Compound & Space group & Theory & Remark & ΔE_f [eV per atom] \\
\hline
cesium cadmium silicide (Cs₂CdSi) & No. 63 & DFT (r2SCAN) & doubtful: it includes the strain energy of another functional's geometry & -0.07 \\